First-principles data

| compound | space group | system | functional | remark | result |
|---|---|---|---|---|---|
| HfVO<sub>4</sub> | P2/c, monoclinic | - | the RPA on the spins' coupling (on r²SCAN+U's orbitals) | too small to rank the orders | lead of parallel spins by the RPA -1 meV per magnetic atom |
| Cu<sub>3</sub>MgV<sub>4</sub>O<sub>14</sub> | P1, triclinic | - | the RPA on the spins' coupling (on r²SCAN+U's orbitals) | too small to rank the orders | lead of parallel spins by the RPA -4 meV per magnetic atom |
| Fe<sub>2</sub>TiO<sub>4</sub> (iron orthotitanate) | C2/c, monoclinic | - | the RPA on the spins' coupling (on r²SCAN+U's orbitals) | - | lead of parallel spins by the RPA -35 meV per magnetic atom |
| Cu2NiSiO5 | C2/m | - | the RPA on the spins' coupling (on r²SCAN+U's orbitals) | - | lead of parallel spins by the RPA -2 meV per magnetic atom |
| Al<sub>2</sub>MoF<sub>9</sub> | P-3m1, trigonal | - | the RPA on the spins' coupling (on r²SCAN+U's orbitals) | too small to rank the orders | lead of parallel spins by the RPA -1 meV per magnetic atom |
| ScV<sub>2</sub>O<sub>6</sub> | Cm, monoclinic | - | the RPA on the spins' coupling (on r²SCAN+U's orbitals) | too small to rank the orders | lead of parallel spins by the RPA 0.0 meV per magnetic atom |
| LiFeGeO<sub>4</sub> | R3, rhombohedral | - | the RPA on the spins' coupling (on r²SCAN+U's orbitals) | too small to rank the orders | lead of parallel spins by the RPA -4 meV per magnetic atom |
| Mg<sub>2</sub>VO<sub>3</sub> | P-3m1, trigonal | - | the RPA on the spins' coupling (on r²SCAN+U's orbitals) | - | lead of parallel spins by the RPA -258 meV per magnetic atom |
| CrOF | Pmn21 | - | the RPA on the spins' coupling (on r²SCAN+U's orbitals) | - | lead of parallel spins by the RPA -11 meV per magnetic atom |
| AgTiF<sub>6</sub> | P-1, triclinic | - | the RPA on the spins' coupling (on r²SCAN+U's orbitals) | too small to rank the orders | lead of parallel spins by the RPA -1 meV per magnetic atom |
| calcite-type iron borate | - | - | the RPA on the spins' coupling (on r²SCAN+U's orbitals) | - | lead of parallel spins by the RPA -90 meV per magnetic atom; coupling across one anion by the RPA -15.0 meV |
| SrCuF<sub>4</sub> | I4/mcm, tetragonal | - | the RPA on the spins' coupling (on r²SCAN+U's orbitals) | too small to rank the orders | lead of parallel spins by the RPA 0.0 meV per magnetic atom |
| Mn<sub>3</sub>GeO<sub>6</sub> | R3, rhombohedral | u: 1.7 | the RPA on the spins' coupling (on r²SCAN+U's orbitals) | - | lead of parallel spins by the RPA -50 meV per magnetic atom |
| Ba<sub>2</sub>FeUO<sub>6</sub> | Fm-3m, cubic | - | the RPA on the spins' coupling (on r²SCAN+U's orbitals) | too small to rank the orders | lead of parallel spins by the RPA 5 meV per magnetic atom |
| KNi<sub>3</sub>(PO<sub>4</sub>)(P<sub>2</sub>O<sub>7</sub>) | P2<sub>1</sub>/c, monoclinic | - | the RPA on the spins' coupling (on r²SCAN+U's orbitals) | too small to rank the orders | lead of parallel spins by the RPA 0.0 meV per magnetic atom |
| AgCu<sub>2</sub>F<sub>6</sub> | C2/m, monoclinic | - | the RPA on the spins' coupling (on r²SCAN+U's orbitals) | - | lead of parallel spins by the RPA -13 meV per magnetic atom |